hexagonal BTe3O3F15 (space group P6_3/m)
functional: r2SCAN+rVV10
mean Bader charge (B): 2.44 e
mean Bader charge (Te): 3.83 e
mean Bader charge (O): -1.38 e
mean Bader charge (F): -0.65 e

trigonal CaPbMgCl6 (space group P-31c)
functional: r2SCAN+rVV10
mean Bader charge (Ca): 1.60 e
mean Bader charge (Pb): 1.39 e
mean Bader charge (Mg): 1.74 e
mean Bader charge (Cl): -0.79 e

monoclinic RbKVSeS2 (space group C2/m)
functional: r2SCAN+rVV10
mean Bader charge (Rb): 0.82 e
mean Bader charge (K): 0.83 e
mean Bader charge (V): 1.46 e
mean Bader charge (Se): -1.04 e
mean Bader charge (S): -1.04 e

monoclinic Mg3Zr2TiN6 (space group C2/m)
functional: DFT (r2SCAN)
mean Bader charge (Mg): 1.72 e
mean Bader charge (Zr): 2.32 e
mean Bader charge (Ti): 2.07 e
mean Bader charge (N): -1.98 e

triclinic NaSc3(H2PO3)6(HPO3)2 (space group P-1)
functional: DFT (r2SCAN)
mean Bader charge (Na): 0.91 e
mean Bader charge (Sc): 2.24 e
mean Bader charge (H): -0.05 e
mean Bader charge (P): 3.68 e
mean Bader charge (O): -1.52 e

monoclinic YCuMgTe3 (space group P2_1/m)
functional: r2SCAN+rVV10
mean Bader charge (Y): 1.83 e
mean Bader charge (Cu): 0.07 e
mean Bader charge (Mg): 1.65 e
mean Bader charge (Te): -1.18 e

rhombohedral Pb3HgO3 (space group R-3)
functional: r2SCAN+rVV10
mean Bader charge (Pb): 1.25 e
mean Bader charge (Hg): -0.07 e
mean Bader charge (O): -1.22 e

KBiP4O12 (space group P21)
functional: DFT (r2SCAN)
mean Bader charge (K): 0.89 e
mean Bader charge (Bi): 2.27 e
mean Bader charge (P): 3.88 e
mean Bader charge (O): -1.56 e

orthorhombic Mg2AuZn3 (space group Fmmm)
functional: DFT (r2SCAN)
mean Bader charge (Mg): 1.60 e
mean Bader charge (Au): -1.71 e
mean Bader charge (Zn): -0.50 e

TlAc2CoO6 (space group P4mm)
functional: r2SCAN+U
mean Bader charge (Tl): 1.51 e
mean Bader charge (Co): 1.65 e
mean Bader charge (Ac): 2.28 e
mean Bader charge (O): -1.29 e

tetragonal Y4Ru3Rh (space group P4/mmm)
functional: DFT (r2SCAN)
mean Bader charge (Y): 1.53 e
mean Bader charge (Ru): -1.52 e
mean Bader charge (Rh): -1.54 e

tetragonal La4Cu3O4S4 (space group I-42m)
functional: DFT (r2SCAN)
mean Bader charge (La): 2.05 e
mean Bader charge (Cu): 0.49 e
mean Bader charge (O): -1.33 e
mean Bader charge (S): -1.08 e